InI in Cmcm, No. 63; r2SCAN0; clamped-ion dielectric permittivity ε(∞): 7.21; vs observed: electronic permittivity 7.7